Formula, Case, Functional, Remark, Result
amorphous Al2O3 surface bearing 7.2 OH groups per nm², "H2 adsorbed on a full inhibitor layer of methanesulfonic acid (bound by MeSO3H + OH* → CH3SO3* + H2O; 3.6 per nm²), cell footprint 1.11 nm²", transition-state theory on optB88-vdW//r2SCAN+rVV10, r2SCAN+rVV10 missed its lab check on layers' densities and losses; one patch of a glass that a learned potential made; the reference surface relaxed to a lower form; the slab has a lower form, common logarithm of k_des in s⁻¹ for the molecularly adsorbed species leaving intact at 150 °C 12.7; common logarithm of k_des in s⁻¹ for the molecularly adsorbed species leaving intact at 250 °C 12.7; common logarithm of k_des in s⁻¹ for the molecularly adsorbed species leaving intact at 350 °C 12.7; common logarithm of k_des in s⁻¹ for the molecularly adsorbed species leaving intact at 450 °C 12.7
"methylated amorphous SiO2 (a model of SiOCH), with 2.8 Si-CH3 and 1.4 OH per nm²", "(benzene)(1,3-cyclohexadiene)ruthenium adsorbed on a full inhibitor layer of (dimethylamino)trimethylsilane (bound by SiMe3(NMe2) + H* → SiC3H9* + C2H7N; 0.7 per nm²), 1.45 nm² cell", transition-state theory on rev-vdW-DF2//r2SCAN+rVV10, not checked against measurements; one patch of a glass that a learned potential made; the slab may have a lower form; with estimated vibrations, common logarithm of k_des in s⁻¹ for the molecularly adsorbed species leaving intact at 150 °C 12.4
bare Ru(0001) surface, "tetrakis(dimethylamido)hafnium adsorbed on a full inhibitor layer of butanoic acid (bound by nPrCOOH → C4H7O2* + ½ H2; 6.3 per nm²), less one molecule per cell,, cell footprint 1.57 nm²", transition-state theory on optB88-vdW//r2SCAN+rVV10, not checked against measurements; with estimated vibrations, common logarithm of k_des in s⁻¹ for the molecularly adsorbed species leaving intact at 150 °C 11.3; common logarithm of k_des in s⁻¹ for the molecularly adsorbed species leaving intact at 250 °C 12.8
amorphous HfO2 surface bearing 6.7 OH groups per nm², "(cyclopentadienyl)tris(dimethylamido)hafnium adsorbed on a full inhibitor layer of methanesulfonic acid (bound by MeSO3H + OH* → CH3SO3* + H2O; 4.2 per nm²), less one molecule per cell,, cell footprint 1.19 nm²", transition-state theory on rev-vdW-DF2//r2SCAN+rVV10, not checked against measurements; one patch of a glass that a learned potential made; the reference layer relaxed to a lower form; with estimated vibrations, common logarithm of k_des in s⁻¹ for the molecularly adsorbed species leaving intact at 150 °C 11.6
bare W(110), "(cyclopentadienyl)tris(dimethylamido)hafnium adsorbed on a full inhibitor layer of pyridine (bound by pyridine → C5H4N* + ½ H2; 4.7 per nm²), 1.48 nm² cell", transition-state theory on r2SCAN+rVV10, not checked against measurements; with estimated vibrations, common logarithm of k_des in s⁻¹ for the molecularly adsorbed species leaving intact at 150 °C 12.0